compound  symmetry  case  functional  remark  result
Σ7 (111) twist grain boundary in diamond-cubic C  -  -  r2SCAN  not checked against measurements; the cut leaves faces that lie above the crystal's plain ones  work of separation 7.51 J/m2
cubic germanium (Ge)  Fd3̄m  intrinsic SF on (111), biaxially compressed by 2% in the plane, recurring with a period of 46 Å  r2SCAN  not checked against measurements; a shift away from the gap comes only from the repetition  calculated band-gap shrinkage 0.005 eV; valence band edge shift with respect to the perfect crystal 0.042 eV; conduction-band-edge shift with respect to the defect-free crystal, ΔE_CBM 0.036 eV
reaction Rh(acac)3* → Rh(CH3C(O)CHC(CH2)O)(acac)2* + H* on Rh(111) precovered with 5.1 O per nm²  -  1.57 nm² cell, acac: acetylacetonate  optB88-vdW//rev-vdW-DF2  the same calculation in rev-vdW-DF2 missed its lab check on clean surfaces' barriers  intrinsic activation energy of the surface step, from the adsorbed reactant 0.48 eV; ΔΔE_TS (covered − clean, each vs. gas phase) 0.75 eV
gas-phase reaction between WF₆ and atomic H yielding WF₅ and HF by abstraction  -  -  transition-state theory with Eckart tunneling on ωB97M-V//ωB97X-D3(BJ)  not checked against measurements; strong spin-orbit coupling is left out  log10(k_∞/k_coll) at 100 °C -9.1; log10(k_∞/k_coll) at 200 °C -7.8; log10(k_∞/k_coll) at 300 °C -6.8; log10(k_∞/k_coll) at 400 °C -5.9
one In-for-Si substitution 1.5 Å deep in CoSi₂(111) with Si termination  -  -  rev-vdW-DF2  this method missed its lab check on pure metals; the thin clean slab is slightly more stable with its upper planes slid; metastable, as the impurity lies lower away from the site  substitution energy of In for Si (In referenced to gas-phase InH₃ minus 3/2 H₂, Si to solid Si) 0.01 eV; energy of the impurity at this site relative to the same kind of site 6.1 Å deep (negative means more stable here) 0.15 eV
amorphous In-Ga-Zn oxide (In:Ga:Zn = 4:1:1)  -  O atom (of a hydroxyl; neighbours Ga at 1.90 Å (which has 4 O), Zn at 2.10 Å (5 O); H at 0.977 Å; 0.98 Å from the defect) at interstitial H (charge -1; as a hydroxyl; nearest metals Ga at 2.3 Å, In at 2.4 Å, In at 2.6 Å, Zn at 2.7 Å and In at 2.7 Å)  r2SCAN  such values missed their lab check; a learned potential made the glass; metals trap two of the electrons, and in HSE06 such forms are almost never as stable as charge +1  ¹⁷O QCC (C_Q) -5.91 MHz; asymmetry parameter η of the electric field gradient tensor 0.54
monoclinic hafnium dioxide  P2₁/c  sulfur substitutional on oxygen, 3-fold Hf-coordinated O site, mean distance 2.08 Å, total magnetic moment 0 μB for q = +2 and 1 μB for q = +1  HSE06  it has rearranged away from the named sites; one charge is never the lowest (negative U); such values missed their lab check  Franck–Condon shift d_FC in charge state +2, from the geometry of charge state +1 2.36 eV; electron–phonon coupling strength (Huang–Rhys factor) in charge state +2, from the geometry of charge state +1 45; effective vibrational energy ħΩ of the charge +2 state along the +2/+1 configuration coordinate 50 meV; Franck–Condon shift d_FC in charge state +1, from the geometry of charge state +2 2.26 eV; electron–phonon coupling strength (Huang–Rhys factor) in charge state +1, from the geometry of charge state +2 78; effective vibrational energy ħΩ of the charge +1 state along the +2/+1 configuration coordinate 27 meV
bare TiN(100)  -  reaction [CH3O]* + Ru(EtCp)2 → EtCp* + [CH3O]Ru(EtCp) (Ru(EtCp)2 = bis(ethylcyclopentadienyl)ruthenium) at a full inhibitor layer of trimethoxy(propyl)silane (bound by Si(nPr)(OMe)3 → SiC5H13O2* + CH3O*; 1.7 per nm²), less one molecule per cell,, 1.78 nm² cell, gas at 10 Pa  transition-state theory on rev-vdW-DF2//r2SCAN+rVV10  not checked against measurements; an unconfirmed saddle; its electronic state is in doubt; with estimated vibrations  log10 of the net rate per site in s⁻¹ at 150 °C, ignoring competing reactions -24.7; log10 of the net rate per site in s⁻¹ at 250 °C, ignoring competing reactions -19.4; log10 of the net rate per site in s⁻¹ at 350 °C, ignoring competing reactions -15.8
Ir  Fm-3m  free-standing 1.23 nm diameter [100] nanowire, 32 atoms per repeat, 300 K, current along the wire  PBEsol + non-self-consistent spin-orbit coupling on rescaled r2SCAN geometries  not checked against measurements  ballistic conductance for a Fermi level shift of -0.2 eV 11.9 G₀; ballistic conductance for a Fermi level shift of -0.1 eV 13.0 G₀; ballistic conductance for a Fermi level shift of +0.1 eV 11.7 G₀; ballistic conductance for a Fermi level shift of +0.2 eV 12.5 G₀
gaseous Cu(hfac)⁺  -  cation of: (hexafluoroacetylacetonato)copper  ωB97M-V//ωB97X-D3(BJ)  -  lowest-energy spin multiplicity 2
anatase TiO₂ supercell of 12 formula units with 1 Ti replaced by Sr and 1 O vacancy  -  most stable of the configurations tested, unstressed, P1 space group, axes in the ideal anatase setting with a ≤ b  LDA  not checked against measurements; the anatase cell is partly reconstructed  lattice parameter along the a axis 3.460 Å; lattice parameter b 3.677 Å; unit-cell dimension c 10.724 Å; V_cell/Z 34.05 Å3; largest departure of a unit-cell angle from 90° 3.4 degrees
surface-bound (CH₃)₂NNH₂ on (001)-oriented, Mo/N-terminated beta-phase Mo₂N  -  -  r2SCAN+rVV10//rev-vdW-DF2  the same calculation in rev-vdW-DF2 missed its lab check on binding energies  harmonic Gibbs free energy of adsorption at 10 Pa and 200 °C -0.62 eV; harmonic Gibbs free energy of adsorption at 10 Pa and 300 °C -0.35 eV; harmonic Gibbs free energy of adsorption at 10 Pa and 400 °C -0.07 eV